B2 SiCo | r2SCAN (remark: doubtful: the cell is unstable against strain in DFT) | modulus of rigidity (Hill average): 86.96 GPa | VRH Young's modulus: 230.2 GPa | stiffness matrix element C11: 311.1 GPa | stiffness matrix element C12: 170.6 GPa | stiffness matrix element C44: 100.3 GPa | ν (Hill average): 0.324
MoFe6Co (space group P-6m2) | MACE-MPA-0 (machine-learned potential) | heat of formation: 0.1 eV/atom
In2GaPAs2 (space group Cm), -0.5% uniaxial strain along [001] | PBEsol | unit-cell parameter a: 18.13 Å | unit-cell parameter b: 4.155 Å | length of lattice vector c: 8.274 Å | crystal density: 5.258 g/cm3 | mean nearest-neighbor separation: 2.475 Å | minimum first-shell distance around As: 2.459 Å
Gd2PrCu2 (space group R-3) | PBE+U | heat of formation: -0.1 eV/atom
tetragonal BaTiO3, +0.8% uniaxial strain along [001] | PBE | calculated bandgap: 1.8 eV; vs observed: BaTiO3 (P4mm): band gap 3.3 eV (n-type)
Mo3ReS4Se4 (space group P3m1), -1.5% biaxial strain in the (0001) plane | vdW-DF2 | magnetization M: 0.0 μ_B/atom
Ga3ScO6 (space group R32) | PBE (remark: doubtful: it includes the strain energy of another functional's geometry) | ΔE relative to the R3 ordered structure (50% unlike pairs): -0.273 meV/atom
NiCu7 (space group Cmmm), at 16 GPa | PBE | maximum first-shell Ni–neighbour separation r_max: 2.495 Å | dilatation ΔV/V: -8.405 %